formula; system; functional; remark; O K-edge absorption cross section at the 1st of 2 peaks [Mb]; σ_abs at O K-edge peak 2 of 2 [Mb]
low-density a-InGaZnO4 (ρ = 5.24 g/cm³); O atom (neighbours Ga at 1.93 Å (which has 5 O), Ga at 1.97 Å (4 O), Zn at 2.05 Å (5 O), In at 2.19 Å (5 O)), melt-quench model no. 1, without defects, 1 eV smearing, energy calibration from the experimental ZnO peak position; LAK with a full core hole on r²SCAN geometries; "not checked against measurements; a learned potential made the glass"; 0.95; 1.44